Simulation summary

rMS-RPBEl run on CsInSe (space group P4/nmm) finished: harmonic average of the effective mass of holes over crystal directions = 1.399 mₑ, median optical transition energy = 3.490 eV
PBEsol run on NbVN2 (space group Pmm2) finished: atomic volume = 10 Å3/atom
PBEsol run on Cr8Os (space group I4/mmm) finished: N(E) within ~0.2 eV of E_F = 0.967 states/eV per atom
LDA run on Ta12RhAuSb2 (space group Pmm2), +1.6% (001) biaxial strain finished: N(E) within ~0.4 eV of E_F = 0.870 states/eV per atom
HSE06+D3(BJ) run on C16H8S3 (space group P212121) finished: electron band mass = 3.66 mₑ
r2SCAN run on ordered NbSSe0.5Te0.5, free-standing 2D crystal finished: N(E) within ~0.2 eV of E_F = 0.717 states/eV per atom
PBEsol run on Y2Fe2O5 (space group P42/m) finished: N(E) within ~0.4 eV of E_F = 0.381 states/eV per atom, electron spin polarization in an energy window around E_F = -95.97 %, G_VRH = 68.37 GPa, Young's modulus E in the Hill approximation = 180.9 GPa, c11 = 272.0 GPa, c12 = 120.2 GPa
LDA run on LiBiS (space group P2_1/m) finished: atomic volume = 23 Å3/atom